Simulation summary

Mg₄CdZnN₄ (I2₁2₁2₁) by HSE06 => theoretical minimum direct band gap 1.58 eV
LiBeBN₂ (P2/m) by r2SCAN => volumetric mass density 2.53 g/cc, E_hull (compound itself excluded from the hull) 53 meV per atom, cohesive energy 5.33 eV per atom
Cs3GdBr2Cl4 (C2/c) by PBE => volumetric mass density 3.02 g/cc, E_hull (compound itself excluded from the hull) 10 meV per atom, cohesive energy 3.54 eV per atom
CoPt₂Be (P4/mmm) by PBE => total magnetic moment per atom 0.60 μB/atom
Pb₃TiO₅ (P1) by r2SCAN+rVV10 => ΔE_f -1.96 eV per atom
KTaB₂O₆ (Pmn2₁) by HSE06 => ΔE_f -2.67 eV per atom
SrSb₂ (P2₁/m) by r2SCAN+rVV10 => ΔE_f -0.82 eV per atom
LiAc₂TaO₆ (I4/m) by r2SCAN => theoretical energy gap 4.50 eV
Tl₂SnSe₂ (P-3m1) by r2SCAN+rVV10 => volumetric mass density 7.62 g/cc, cohesive energy 3.14 eV per atom, density of states at the Fermi level 0.043 per eV per atom
BaCd(CO₃)₂ (R-3) by r2SCANh => theoretical energy gap 5.18 eV
Mn₃CoSi (Cmcm) by r2SCAN+rVV10 => volumetric mass density 6.84 g/cc, cohesive energy 4.33 eV per atom, density of states at the Fermi level 0.38 per eV per atom
Pd₂ClF₃ (P-1) by r2SCAN linear response, Monte Carlo => linear-response Néel temperature T_N 193 K